[r²SCAN+D3(BJ)] RuBaAs (P4/nmm): formation energy per atom = -0.75 eV/atom
[r²SCAN] Cu3Al2Ge (R-3m): formation energy per atom = 0.04 eV/atom
[mBEEF] Ca2GaSbO6 (I4/m): formation energy per atom = -2.47 eV/atom
[r²SCAN] Li2RbSbBr6 (R-3): formation energy per atom = -1.48 eV/atom